Crystal & Case & Method & Remark & Mean net Bader charge of Eu [e] & Mean net Bader charge of Hf [e] & Mean net Bader charge of Zr [e] & Mean net Bader charge of O [e] \\
\hline
polar orthorhombic (Pca21) Hf0.5Zr0.5O2 with Eu on 18.8% of the cation sites and compensating vacancies on 4.69% of the O sites & stress-free, one quasi-random Hf13Zr13Eu6O61 cell & r2SCAN+rVV10 & the polar phase is strongly distorted; a more distorted form of the stress-free polar phase is lower & 2.21 & 2.72 & 2.67 & -1.37 \\